DFT results

With r2SCAN+rVV10, we obtain for BaRhCu [Imma] a shear modulus of 24 GPa and a Young's modulus of 67 GPa.
Calculations on Ir₂Sn₃Ge (iridium tin germanide) [R3m, No. 160] with r2SCAN meta-GGA yield a shear modulus of 25.9 GPa and a Young's modulus of 73 GPa.
With r2SCAN meta-GGA, we obtain for Gd₄Ge₃NiO₁₃ [P6₃, No. 173] a shear modulus of 44 GPa and a Young's modulus of 119 GPa.
Calculations on Li₃NbS₄ (lithium niobium sulfide) [I-43m, No. 217] with r2SCAN+rVV10 yield a shear modulus of 32 GPa and a Young's modulus of 79 GPa.
Calculations on GaAlSb₂ (gallium aluminum antimonide) [I-42d, No. 122] with r2SCAN+rVV10 yield a shear modulus of 33 GPa and a Young's modulus of 84 GPa.
With r2SCAN meta-GGA, we obtain for AsHf₂Sb [Amm2, No. 38] a shear modulus of 71 GPa and a Young's modulus of 177 GPa.
Calculations on CoNi3GaGe3 [R3] with r2SCAN meta-GGA yield a shear modulus of 63 GPa and a Young's modulus of 166 GPa.
Calculations on TiCuGe (titanium copper germanide) [P-62m, No. 189] with r2SCAN meta-GGA yield a shear modulus of 85 GPa and a Young's modulus of 213 GPa.
With r2SCAN+U, we obtain for Ni3Ge3V2O12 [I212121] a shear modulus of 79 GPa and a Young's modulus of 208 GPa.
With r2SCAN+rVV10, we obtain for Sc3InN2 [P63/mmc] a shear modulus of 96 GPa and a Young's modulus of 231 GPa.
Calculations on Co₂Mn₃O₈ (cobalt manganese oxide) [P4₃32, No. 212] with r2SCAN+U yield a shear modulus of 61 GPa and a Young's modulus of 163 GPa.
With r2SCAN+rVV10, we obtain for Bi₁₀MnTe₇ (bismuth manganese telluride) [P3m1, No. 156] a shear modulus of 19 GPa and a Young's modulus of 48 GPa.
Calculations on Ag₂O₈Te₃ [P2₁2₁2₁, No. 19] with r2SCAN meta-GGA yield a shear modulus of 31 GPa and a Young's modulus of 71 GPa.
With r2SCAN meta-GGA, we obtain for the Zr-In-Bi compound Zr₅InBi₃ [P6₃/mcm, No. 193] a shear modulus of 56 GPa and a Young's modulus of 142 GPa.
With r2SCAN meta-GGA, we obtain for Sc₁₁Mg₄Hf₅As₂₀ (scandium magnesium hafnium arsenide) [I4/m, No. 87] a shear modulus of 61 GPa and a Young's modulus of 150 GPa.
With r2SCAN+rVV10, we obtain for TaSe₂ (tantalum selenide) [P-3, No. 147] a shear modulus of 28 GPa and a Young's modulus of 69 GPa.
Calculations on BiGe₆Ir₈LaSi₂Sr₂ [P4/mmm, No. 123] with r2SCAN meta-GGA yield a shear modulus of 78 GPa and a Young's modulus of 195 GPa.
Calculations on Ba₆F₁₇Li₄Mg₂N [P4/mmm, No. 123] with r2SCAN meta-GGA yield a shear modulus of 49 GPa and a Young's modulus of 122 GPa.
Calculations on As₄Ni₅S₂ [P-3m1, No. 164] with r2SCAN meta-GGA yield a shear modulus of 34 GPa and a Young's modulus of 89 GPa.
With r2SCAN meta-GGA, we obtain for BiNb₅O₁₅ (bismuth niobium oxide) [P-1, No. 2] a shear modulus of 63 GPa and a Young's modulus of 159 GPa.
With r2SCAN meta-GGA, we obtain for Mg₄NiO₅ (magnesium nickel oxide) [Fdd2, No. 43] a shear modulus of 70 GPa and a Young's modulus of 184 GPa.
Calculations on Co₃GeNaO₈ [R-3m, No. 166] with r2SCAN meta-GGA yield a shear modulus of 43 GPa and a Young's modulus of 107 GPa.
With r2SCAN meta-GGA, we obtain for LaPaTiN₃ (lanthanum protactinium titanium nitride) [Imm2, No. 44] a shear modulus of 101 GPa and a Young's modulus of 254 GPa.
With r2SCAN+rVV10, we obtain for Ga4BiAs3 [P-43m] a shear modulus of 39 GPa and a Young's modulus of 98 GPa.
Calculations on the Sr-In compound Sr₇In [Cmcm, No. 63] with r2SCAN meta-GGA yield a shear modulus of 8 GPa and a Young's modulus of 21 GPa.
Calculations on Hf3Zr2TiC4N2 [P21/m] with DFT (PBEsol) yield a shear modulus of 188 GPa and a Young's modulus of 452 GPa.
Calculations on the Sc-Zr-Rh compound ScZr₂Rh₂ [I4/mmm, No. 139] with r2SCAN meta-GGA yield a shear modulus of 52 GPa and a Young's modulus of 140 GPa.
Calculations on Ta₇N₉ (tantalum nitride) [Immm, No. 71] with r2SCAN meta-GGA yield a shear modulus of 157 GPa and a Young's modulus of 398 GPa.
With r2SCAN meta-GGA, we obtain for Zr12Si8SeS3 [Pmm2] a shear modulus of 77 GPa and a Young's modulus of 193 GPa.
With r2SCAN meta-GGA, we obtain for Hf₁₂Nb₃₇Ge₂₃ (hafnium niobium germanide) [Pm, No. 6] a shear modulus of 89 GPa and a Young's modulus of 228 GPa.
With r2SCAN+rVV10, we obtain for In₂P₄SiZn [I-4, No. 82] a shear modulus of 44 GPa and a Young's modulus of 112 GPa.
Calculations on the Ho-Cu-Ag compound HoCu₄Ag [F-43m, No. 216] with r2SCAN meta-GGA yield a shear modulus of 44 GPa and a Young's modulus of 117 GPa.